Simulation summary

| crystal | space group | case | functional | result |
|---|---|---|---|---|
| rhombohedral Y8As3Te4S | R-3m, no. 166 | Cl-on-Te substitution (Cl(Te)) (site 2 of 2), 25% Cl doping | DFT-LDA | electronic density of states near the Fermi level (within about 0.4 eV) 0.422 states/eV per atom |
| monoclinic Y5GaGe3 | Cm, no. 8 | - | r²SCAN | electronic density of states near the Fermi level (within about 0.4 eV) 0.637 states/eV per atom; formation energy referenced to the C2/m phases of Y5Ga4 and Y5Ge4 -19.69 meV atom⁻¹ |